Computed values

Task: estimate the PBEsol on HSE06 geometries result for Al on Si's site next to S on Si's site in diamond cubic Si (Fd-3m) (charge 0, spin 1/2, about Cs symmetry, nucleus: Si with 1 S at 2.30 Å and 3 Si at 2.34 to 2.38 Å, 4.16 Å from the atom with the most spin, mean of 2 alike) (remark: the isotropic part lacks core polarization).
Answer: ²⁹Si Fermi contact term -4.72 MHz and ²⁹Si anisotropic HFCC A<sub>aniso</sub> (A∥ = A<sub>iso</sub> + 2A_aniso) -4.34 MHz